Formula	Space group	Method	Remark	Formation energy [eV per atom]
AgCoLa2	P21/m	DFT (r2SCAN)	-	-0.12
MoNi3	R-3m	DFT (PBEsol)	-	0.13
SnFe2	P63/mmc	MACE-MPA-0 (machine-learned potential)	-	0.19
TiRhCoCd	F-43m	DFT (r2SCAN)	-	-0.27
C13H10N4S5	C2	rVV10	-	0.06
Sr2LiAuIn4	Amm2	MACE-MPA-0 (machine-learned potential)	-	-0.45
CuNiLa2	P21/m	DFT (PBEsol)	-	-0.21
Hg3Mg2SSe4	R3m	DFT (PBEsol)	-	-0.59
AlCuS2	Pmn21	DFT (r2SCAN)	-	-0.89
Fe2NbSr3S9	P-3m1	optB86b-vdW	doubtful: it includes the strain energy of another functional's geometry	-1.19
Hf3Zr5C4S2O2	Pm	DFT (r2SCAN)	doubtful: it includes the strain energy of another functional's geometry	-1.73
Fe3CrZr4	P4/mmm	DFT (r2SCAN)	doubtful: the cell isn't fully relaxed	0.01